DFT results

Calculations on a Nb dopant on a W site (NbW) in 2H-tungsten disulfide (2H polytype, at the measured lattice, charge -1) with r2SCAN (remark: such values missed their lab check, which had only other elements) yield an initial-state contribution to the S 2p XPS binding-energy shift from the pristine crystal, averaged over 6 atoms 2.4 Å from the defect centre of -0.77 eV, an initial-state contribution to the W 4f XPS binding-energy shift from the pristine crystal, averaged over 6 atoms 3.2 Å from the defect centre of -0.52 eV and an initial-state contribution to the S 2p XPS binding-energy shift from the pristine crystal, averaged over 3 atoms 4.0 Å from the defect centre of -0.42 eV.